First-principles data

CsAuC2 [P42/mmc] / DFT (PBEsol) / elastic constant C44: 1.04 GPa
Nb5In [P4/mmm], (001) plane strained biaxially by +3.6%, remaining dimensions unchanged / hybrid DFT (HSE06) (remark: without LO-TO splitting) / highest zone-center phonon: 209 cm-1